Computed values

Ti0.75Ta2.25AlC2 in P63/mmc, substitutionally disordered alloy by r2SCAN -> mixing energy -20.8 meV per atom, regular-solution interaction parameter -0.222 eV per shared site, ρ 10.46 g/cm3, departure of the cell volume from Vegard's law (positive if larger) 0.0 %